TaC, slab model of the (001) surface, ≈11 Å thick, Ta → Nb substitution at the outermost Ta sites by DFT-PBE -> calculated electronic band gap 0.00 eV
(001) ScInO3 surface in No. 12, 6.6 Å thick by DFT-PBE -> calculated electronic band gap 2.72 eV